{"formula": "bare anatase TiO2(101)", "case": "ordered monolayer of the thiol C6H5F9S (R-SH → RS* + H*, R = 1H,1H,2H,2H-perfluorohexyl, H* on a surface anion), 2.58 molecules per nm², 1 per cell", "xc": "optB88-vdW on rev-vdW-DF2 geometries", "remark": "this kind of calculation missed its lab check; such changes were mostly too negative; protons moved, so the layer isn't quite the equation's product", "change in work function after coating, taken as the vacuum-level step with band bending neglected [eV]": -0.60}